C14H13BrN2OS in P-1 / r2SCAN+rVV10 / first-neighbor distance r(C–Br): 1.90 Å
Hf2IrGe2 in C2/m / DFT (r2SCAN) / Drude plasma energy ħΩ_p: 3.29 eV / root-mean-square Fermi velocity: 4.14 ×10⁵ m/s / bulk resistivity × electron mean free path: 20.4 ×10⁻¹⁶ Ω m² / minimum plasma frequency: 2.43 eV / ħω_p (max): 3.75 eV / ρλ product along the best axis: 15.0 ×10⁻¹⁶ Ω m²
Rb3PaS8 in I-42m / hybrid DFT (HSE06) / calculated smallest direct band-gap energy Eg,dir: 2.76 eV / calculated Eg (with SOC): 2.54 eV / calculated lowest direct bandgap including spin-orbit interaction: 2.57 eV
La3RhIn3Ge2 in P-62m / DFT (r2SCAN) / La 5d PDOS per atom integrated over occupied states: 2.2 / occupied La 5d band center relative to the Fermi level: -2.37 eV / La 4f PDOS per atom integrated over occupied states: 0.2 / occupied La 4f band center relative to the Fermi level: -1.82 eV / Rh 4d PDOS per atom integrated over occupied states: 8.3 / occupied Rh 4d band center relative to the Fermi level: -2.46 eV
CuNb2Se4S2 in C2/m / r2SCAN+rVV10 / mean Bader atomic volume of copper: 13.2 Å^3 / mean Bader atomic volume of niobium: 12.7 Å^3 / mean Bader atomic volume of selenium: 25.8 Å^3 / mean Bader atomic volume of sulfur: 23.6 Å^3
La5Pt2 in C2/c / DFT (r2SCAN) / logarithmic volume derivative of the magnetic moment: 16.6 / bulk modulus −V(∂P/∂V): 36.6 GPa
La2CrNpS6 in P21/c / DFT (r2SCAN) / La 5d PDOS per atom integrated over occupied states: 1.6 / La 4f PDOS per atom integrated over occupied states: 0.2 / occupied La 4f band center relative to the valence band maximum: -2.57 eV / Cr 3d PDOS per atom integrated over occupied states: 4.7 / occupied Cr 3d band center relative to the valence band maximum: -2.98 eV / Np 6d PDOS per atom integrated over occupied states: 2.0
Sc4Sb2PSe in P2/m / DFT (r2SCAN) / formation energy from the elements: -1.44 eV per atom
Zr6AlO in R-3 / DFT (r2SCAN) / interband contribution to ε2 at 3 eV: 16 / interband contribution to ε2 at 5 eV: 7.6
CrPd12Ga3 in P4/mmm / DFT (r2SCAN) / orbital-resolved DOS at EF for Cr 3d (eV⁻¹ per Cr atom): 1.03 / orbital-resolved DOS at EF for Pd 4d (eV⁻¹ per Pd atom): 0.81 / orbital-resolved DOS at EF for Ga 4s (eV⁻¹ per Ga atom): 0.15 / orbital-resolved DOS at EF for Ga 4p (eV⁻¹ per Ga atom): 0.13
NiScF6 in R-3 / r2SCAN+U / total magnetic moment per atom: 0.00 μB per atom
CoSc2TiO6 in R3 / r2SCAN+U shifted to the HSE06 gap / threshold energy for direct absorption of 1 per micrometer: 4.03 eV / calculated absorption threshold measured from the band-gap energy: 0.01 eV / threshold energy for direct absorption of 10 per micrometer: 4.34 eV / α at 589 nm (direct transitions only): 0.00 per μm / ideal solar conversion efficiency of a 0.5 micron thick PV cell without phonon-assisted absorption: 0.0 %
Cr2Al in P-3m1 / DFT (r2SCAN) / incompressibility: 109 GPa
AgPaSiO5 in C2/c / DFT (r2SCAN) / Si 3p PDOS per atom integrated over occupied states: 0.8 / occupied Si 3p band center relative to the valence band maximum: -4.43 eV / O 2p PDOS per atom integrated over occupied states: 4.8 / occupied O 2p band center relative to the valence band maximum: -2.94 eV
C18H20N2 in P21/c / r2SCAN+rVV10 / C 2p PDOS per atom integrated over occupied states: 2.9 / occupied C 2p band center relative to the valence band maximum: -4.38 eV / H 1s PDOS per atom integrated over occupied states: 0.7 / occupied H 1s band center relative to the valence band maximum: -5.03 eV / N 2p PDOS per atom integrated over occupied states: 3.6 / occupied N 2p band center relative to the valence band maximum: -2.57 eV
Ca4Fe3CrO10 in P21/c / r2SCAN+U / splitting between the top valence band and the next same-spin band: 0.40 eV